DFT results

We ran vdW-DF-C09 on a neutral S vacancy (site 2 of 4) in TaNbW2S8 in Imm2 (24-atom cell, from the pure elements) (remark: doubtful: it includes the strain energy of another functional's geometry) and found that its formation energy E_f is 3.3 eV. We ran DFT (PBEsol) on a neutral vacant Zr site in ZrTiN2 in P-6m2 (36-atom simulation cell, with respect to the elemental phases) and found that its formation energy E_f is 4.1 eV. We ran r2SCAN meta-GGA on a neutral Rb vacancy (12-fold site) in Rb3TaO8 in I-42m (24-atom cell, from the pure elements) and found that its formation energy E_f is 4.5 eV. We ran r2SCAN+D3(BJ) on a neutral vacant Se site (site 4 of 6) in HfTaSe3Te in Pm (24-atom simulation cell, with respect to the elemental phases) and found that its formation energy E_f is 3.9 eV. When neutral interstitial N in GaAlN2 in R-3m (32-atom simulation cell, with respect to the elemental phases) is calculated with r2SCAN meta-GGA (remark: doubtful: it includes the strain energy of another functional's geometry), the formation energy E_f is 4.4 eV. We ran MACE-MPA-0 (machine-learned potential) on a neutral vacant Co site in NiCo2S4 in I41/amd (28-atom simulation cell, with respect to the elemental phases) and found that its formation energy E_f is 2.5 eV. We ran AM05 on a neutral Cu interstitial in Ga2AlAs3 in Cm (under -1.6% of biaxial strain in the (10-10) plane ({211} on the underlying cubic axes), 24-atom cell, from the pure elements) (remark: doubtful: it includes the strain energy of another functional's geometry) and found that its formation energy E_f is 1.7 eV. We ran r2SCAN meta-GGA on a neutral vacant Se site in Cd2SeTe in P3m1 (36-atom simulation cell, with respect to the elemental phases) (remark: doubtful: it includes the strain energy of another functional's geometry) and found that its formation energy E_f is 3.1 eV. We ran SevenNet-0 (machine-learned potential) on a neutral Na vacancy in Na4Li2MnCl8 in I4/mmm (30-atom cell, from the pure elements) and found that its formation energy E_f is 2.9 eV. When a neutral S vacancy (site 3 of 4) in SnMo3S8 in P-6m2 (36-atom cell, from the pure elements) is calculated with optB88-vdW (remark: doubtful: it includes the strain energy of another functional's geometry), the formation energy E_f is 3.4 eV. When neutral interstitial Ru in LaRu4P12 in Im-3 (34-atom simulation cell, with respect to the elemental phases) is calculated with DFT (PBEsol), the formation energy E_f is 1.5 eV. When a neutral vacant S site (site 3 of 3) in Zr2S3Se in P3m1 (54-atom simulation cell, with respect to the elemental phases) is calculated with r2SCAN+D3(BJ) (remark: doubtful), the formation energy E_f is 3.9 eV. When a neutral vacant Al site (site 2 of 2) in Sc3InAl2N6 in P3m1 (48-atom simulation cell, with respect to the elemental phases) is calculated with DFT (PBEsol), the formation energy E_f is 7.4 eV. We ran r2SCAN+rVV10 on a neutral Ti vacancy (site 2 of 2) in Pb3ZrTi2O9 in P4mm (30-atom cell, from the pure elements) (remark: doubtful: it includes the strain energy of another functional's geometry) and found that its formation energy E_f is 13.9 eV. We ran r2SCAN meta-GGA on a neutral Sn-on-P antisite defect in InSnPBr in R3m (28-atom simulation cell, with respect to the elemental phases) (remark: doubtful: it includes the strain energy of another functional's geometry) and found that its formation energy E_f is 0.8 eV. We ran DFT-LDA on a neutral Al vacancy in Al in Fm-3m (27-atom cell, from the pure elements) (remark: doubtful: it includes the strain energy of another functional's geometry) and found that its formation energy E_f is 0.7 eV. Measurements on Al (fcc, Fm-3m) find a vacancy formation energy of 0.66 eV (quenching). When a neutral Si vacancy (site 2 of 4) in Sn4Si4C5Ge3 in Pm (32-atom cell, from the pure elements) is calculated with SevenNet-l3i5 (machine-learned potential), the formation energy E_f is 0.9 eV. When a neutral Sn-on-Te antisite defect in Sc2Ni2SnTe in R3m (24-atom simulation cell, with respect to the elemental phases) is calculated with MACE-MPA-0 (machine-learned potential), the formation energy E_f is 0.5 eV. When a neutral vacant Fe site in FeBr3 in R-3 (32-atom cell, Br-rich growth conditions) is calculated with rev-vdW-DF2, the formation energy E_f is 0.2 eV. When neutral interstitial Ru in fcc Ru (27-atom simulation cell, with respect to the elemental phases) is calculated with EAM (force field), the formation energy E_f is 4.3 eV. When a neutral N interstitial in LiMg2Ga in Fm-3m (32-atom cell, from the pure elements) is calculated with r2SCAN+rVV10 (remark: doubtful: it includes the strain energy of another functional's geometry), the formation energy E_f is -0.9 eV. We ran r2SCAN meta-GGA on a neutral vacant Ru site in Ba3CaRu2O9 in P-3m1 (30-atom simulation cell, with respect to the elemental phases) (remark: doubtful: it includes the strain energy of another functional's geometry) and found that its formation energy E_f is 8.5 eV. When a neutral vacant Se site (site 1 of 3) in Mg4TeSe3 in R3m (biaxial ε∥ = -3%, (0001) plane in the ordered lattice's basis, cell size 32 atoms, μi at pure-element values) is calculated with DFT (PBE), the formation energy E_f is 4.0 eV. We ran rSCAN on a neutral Zr-on-Ge antisite defect (site 2 of 2) in HfZrGe2O8 in I-4m2 (36-atom simulation cell, with respect to the elemental phases) (remark: doubtful: it includes the strain energy of another functional's geometry) and found that its formation energy E_f is -3.1 eV. When a neutral In-on-Sc antisite defect (site 3 of 3) in ScInN2 in Pmm2 (24-atom simulation cell, with respect to the elemental phases) is calculated with DFT (PBEsol), the formation energy E_f is 4.2 eV. When a neutral Mn-on-Co antisite in MnCoF4 in Cmm2 (24-atom cell, from the pure elements) is calculated with LAK (remark: doubtful: it includes the strain energy of another functional's geometry), the formation energy E_f is -1.5 eV. When a neutral Ge-on-Se antisite in Ge2SSe in R3m (28-atom cell, from the pure elements) is calculated with PET-OMat-S (machine-learned potential), the formation energy E_f is 1.5 eV. When a neutral Ta-on-Te antisite defect (site 1 of 3) in TaMo3S5Te3 in Pm (24-atom simulation cell, with respect to the elemental phases) is calculated with PET-OMat-S (machine-learned potential) (remark: doubtful: it includes the strain energy of another functional's geometry), the formation energy E_f is 2.1 eV. When a neutral vacant O site (site 1 of 4) in Zr3HfO8 in P-4m2 (48-atom simulation cell, with respect to the elemental phases) is calculated with DFT (PBEsol), the formation energy E_f is 6.0 eV. We ran PET-OMAD-S (machine-learned potential) on a neutral vacant Al site (5-fold site) in BaAl4 in I4/mmm (45-atom cell, Al-rich growth conditions) and found that its formation energy E_f is 1.1 eV. When a neutral Se vacancy (next to 3 Bi and 3 Sb) in a sheet of Bi2Sb2Se3Te3 (20-atom cell, from the pure elements) is calculated with MACE-MPA-0+D3(BJ) (machine-learned potential), the formation energy E_f is 1.9 eV. When a neutral Pt-on-Ga antisite in PtInGa in F-43m (24-atom cell, from the pure elements) is calculated with MACE-MPA-0 (machine-learned potential), the formation energy E_f is 0.6 eV.